{"compound": "monoclinic hafnium oxide", "space_group": "#14", "system": "La-C pair (La_Hf–C_O), 3-fold Hf-coordinated O site, mean distance 2.08 Å, total magnetic moment 1 μB for q = +2 and 2 μB for q = +1, metastable configuration for q = +1", "method": "r2SCAN meta-GGA", "remark": "it has rearranged away from the named sites; one charge is never the lowest (negative U); a lower electronic state was found; such barriers missed their lab check, and real ones can be far lower", "E_b (Marcus), electron capture, q = +2 [eV]": 0.04}
{"compound": "corundum (alumina)", "system": "Mg-Cl pair (Mg_Al–Cl_O), charge +1, spin 1/2, about C1 symmetry, nucleus: Al with 6 O at 1.82 to 2.03 Å, 1.86 Å from the atom with the most spin", "method": "PBEsol on HSE06 geometries", "remark": "this charge is never the stable one", "aluminum-27 nuclear quadrupole coupling eQV_zz/h [MHz]": -3.48, "spin-up minus spin-down electron count in the atom's Voronoi cell [electrons]": -0.005}